[r²SCAN] HfZr2TiO8 (space group #21), +3% (001) biaxial strain, out-of-plane dimension fixed: strain energy = 27.44 meV per atom, average in-plane normal stress (+ tensile, − compressive) = 10.72 GPa